Calculated properties

bct Sn (I4/mmm), (101) surface, 7.7 Å film; DFT-r2SCAN; surface energy 0.32 J/m² [expt.: Sn (phase not stated): mean surface energy 0.685 J/m² (at high temperature, zero creep)]
Te (Pm-3m), (001) face, film thickness 16.2 Å; DFT-HSE06; density of states within about 0.2 eV of the Fermi level 0.566 states/eV per atom
KGaPo2 (I4/mcm), (101) face, film thickness 11.0 Å; DFT-PBEsol; computed smallest direct gap 1.096 eV
IrPtSn4 (P4/mmm), (101) face, film thickness 3.7 Å; DFT-HSE06; computed band gap 0.00 eV
Rb4PtAs2 (R-3m), As-site Sn, 1 out of 8; DFT-r2SCAN; lattice constant a 5.897 Å; lattice constant c 28.60 Å; mean distance from the doped site to its nearest neighbour 2.505 Å; change in volume per atom 2.297 %
Ba3NF3 (P21/m), (010) surface, 6.0 Å film; PET-MAD-S 1.6 (machine-learned potential); surface energy 0.57 J/m²
Ge2Bi2S5 (P-3m1), two-dimensional crystal, 1-layer; mTASK; electron affinity 4.28 eV
SiO2 (Pnnm), N substituting for O (site 1 of 3), 6.25% N; DFT-PBEsol; net spin moment of the cell 1 μB; largest spin moment on one atom 0.565 μB
Sc7Ge2Te2 (Imm2), (010) face, film thickness 6.9 Å; optB88-vdW (remark: doubtful: it includes the strain energy of another functional's geometry); surface energy 1.56 J/m²
SrRu2GeP (I4mm); DFT-HSE06; energy of formation -0.85 eV per atom
MgLa2SnO6 (R-3), (11-20) face, film thickness 11.4 Å; DFT-HSE06; electron affinity 2.56 eV
Ba2Pd4As3Bi (C222); r2SCAN+SOC; density of states within about 0.4 eV of the Fermi level 0.528 states/eV per atom